Computed values

formula  space group  method  remark  C$_{11}$ [GPa]  C$_{12}$ [GPa]  C$_{13}$ [GPa]  C$_{33}$ [GPa]  C$_{44}$ [GPa]
Ba$_{2}$ZnO$_{3}$  P-3m1  DFT-PBEsol  doubtful: the cell is unstable against strain in DFT  48.48  151.9  69.51  162.7  32.10